## a-Si3N4 with 4.3 NH2/nm² and 4.3 NH/nm², MoO2Cl2 adsorbed on a full inhibitor layer of butanoic acid (bound by nPrCOOH + NH2* → C4H7O2* + NH3; 4.3 per nm²), less one molecule per cell,, A = 1.16 nm² per cell
r2SCAN+rVV10 results
remark: not checked against measurements; one patch of a glass that a learned potential made; the slab has a lower form
non-dissociative adsorption energy (negative if bound): -0.86 eV

## amorphous SiO2 with 4.1 OH/nm², MoCl5 adsorbed on a full inhibitor layer of acetic acid (bound by AcOH + OH* → C2H3O2* + H2O; 3.4 per nm²), less one molecule per cell,, A = 1.45 nm² per cell
HSE06-D3(BJ)//r2SCAN+rVV10 results
remark: not checked against measurements; one patch of a glass that a learned potential made; the slab has a lower form
non-dissociative adsorption energy (negative if bound): -1.10 eV